| Crystal | Space group | Case | Method | Result |
|---|---|---|---|---|
| Ag5Pd5Sn2 | Pmma | 2 + 2 superlattice | rMS-RPBEl | D(E) averaged from about 0.4 eV below to about 0.4 eV above EF 0.386 states/eV per atom |
| Mg2SiGeO6 | Amm2 | 2 + 2 superlattice | DFT-r2SCAN | crystal density 4.738 g/cm³; average nearest-neighbor distance 1.878 angstrom; a-axis lattice constant 13.59 angstrom; unit cell dimension b 2.748 angstrom; c-axis lattice parameter 9.211 angstrom; avg. distance from Si to its 6 NNs 1.814 angstrom |